r²SCAN+rVV10 predicts that TiSnF$_8$ in P2/c has a crystallographic density D$_x$ of 4.04 g cm⁻³, a ΔE vs. competing phases of 54 meV atom⁻¹ and a cohesive energy per atom of 4.65 eV atom⁻¹.